DFT results

At the r²SCAN+rVV10 level, the (010) facet of orthorhombic K2BC3N3 [Fdd2, No. 43] (t_film = 13.3 Å) shows a calculated min. direct gap of 2.618 eV.

According to DFT (PBEsol), the (11-20) facet of rhombohedral ZnIn4P4S [R3m, No. 160] (t_film = 8.2 Å) has a calculated min. direct gap of 1.271 eV.

According to HISS, BiTe2 [C2/m] has a calculated min. direct gap of 0.890 eV and a mh* (harmonic average over directions) of 0.172 m_e.

According to DFT (PBEsol), the (100) facet of orthorhombic Pb4Se3Te [Imm2, No. 44] (t_film = 6.2 Å) has a calculated min. direct gap of 1.000 eV.

According to optB88-vdW, the (010) facet of monoclinic CaScCuSe3 [P21/m, No. 11] (t_film = 7.7 Å) has a calculated min. direct gap of 1.529 eV.

According to HSE03, the (100) facet of tetragonal CdZn4O5 [I-4, No. 82] (t_film = 7.3 Å) has a calculated min. direct gap of 2.070 eV.

At the N12-SX level, the (11-20) facet of hexagonal FrScSe2 [P63/mmc, No. 194] (t_film = 10.0 Å) shows a calculated min. direct gap of 2.366 eV.

According to HISS, the (100) surface of BaIn2Te4 [I422] (16.9 Å film) has a calculated min. direct gap of 2.120 eV.

At the MVS level, the (110) surface of Sr2ZnPAs [Cmc21] (16.3 Å film) shows a calculated min. direct gap of 1.496 eV.

According to SCAN+rVV10, the (100) surface of BaSrPtO3 [C2/m] (19.4 Å film) has a calculated min. direct gap of 1.213 eV.

At the HSEsol level, the (101) surface of Zn2GeTe4 [I-42m] (21.3 Å film) shows a calculated min. direct gap of 1.689 eV.

According to HSE06 hybrid DFT, tetragonal ZnBr2 [I-42d, No. 122] has a calculated min. direct gap of 4.681 eV.

According to r²SCAN+D3(BJ)-ATM+SOC, monoclinic W2S3Te [P2/m, No. 10] has a calculated min. direct gap of 1.250 eV.

At the HSEsol level, the (100) facet of tetragonal Sr2As [I4/mmm, No. 139] (t_film = 4.8 Å) (remark: doubtful: the gap is so narrow that the bands may be crossed or inverted) shows a calculated min. direct gap of 0.621 eV.

At the HSE06 hybrid DFT level, trigonal Pb2SnSTe2 [P-3m1, No. 164] shows a calculated min. direct gap of 0.689 eV.

According to TASK, a nanosheet of rhombohedral VTe2H [R3m, No. 160] (2 ML) has a calculated min. direct gap of 1.450 eV.

According to optB86b-vdW, InAlAsSb [Pmn21] has a calculated min. direct gap of 0.310 eV.

At the HSE06 hybrid DFT level, the (11-20) facet of rhombohedral SrBiO3 [R-3, No. 148] (t_film = 6.1 Å) shows a calculated min. direct gap of 2.291 eV.

According to HISS+SOC, monoclinic RbKBi2O4 [C2, No. 5] has a calculated min. direct gap of 3.379 eV and a mh* (harmonic average over directions) of 1.656 m_e.

According to HSE06 hybrid DFT, the (11-20) facet of rhombohedral CsAcSSe [R3m, No. 160] (t_film = 6.7 Å) has a calculated min. direct gap of 2.723 eV.

According to HSE06 hybrid DFT, the (11-20) surface of CsKCd2P2 [P-3m1] (6.6 Å film) has a calculated min. direct gap of 1.284 eV.

According to HSE06 hybrid DFT, the (11-20) facet of rhombohedral CuGePSe [R3m, No. 160] (t_film = 9.6 Å) has a calculated min. direct gap of 0.789 eV.

At the HSE06 hybrid DFT level, trigonal Mg2CdZnO4 [P3m1, No. 156] shows a calculated min. direct gap of 2.284 eV and a mh* (harmonic average over directions) of 1.187 m_e.

At the HSE06 hybrid DFT level, the (11-20) facet of rhombohedral BaSrSeTe [R3m, No. 160] (t_film = 4.6 Å) shows a calculated min. direct gap of 3.079 eV.

At the optPBE-vdW level, the (010) facet of orthorhombic Ti2N2S [Cmc21, No. 36] (t_film = 5.9 Å) shows a calculated min. direct gap of 1.597 eV.

According to r²SCAN+D4, a nanosheet of orthorhombic AsO2 [Pnma, No. 62] (1 ML) has a calculated min. direct gap of 4.309 eV.

At the HSE06 hybrid DFT level, the (001) facet of monoclinic BiSO3F [P21/m, No. 11] (t_film = 12.9 Å) shows a calculated min. direct gap of 3.971 eV.

According to HSE06 hybrid DFT, orthorhombic LaTaO4 has a calculated min. direct gap of 5.187 eV.

At the DFT (PBEsol) level, the (11-20) facet of trigonal Th2N2S [P-3m1, No. 164] (t_film = 4.0 Å) shows a calculated min. direct gap of 1.504 eV.

According to LAK, monoclinic GaAlTe3 [Cc, No. 9] has a calculated min. direct gap of 1.557 eV.

At the sX-LDA level, the (110) surface of YbBr2 [Pnnm] (9.3 Å film) (remark: 4f levels left out) shows a calculated min. direct gap of 4.935 eV.

According to HSE06 hybrid DFT, the (100) facet of tetragonal SrInN [P4/nmm, No. 129] (t_film = 3.8 Å) has a calculated min. direct gap of 1.149 eV.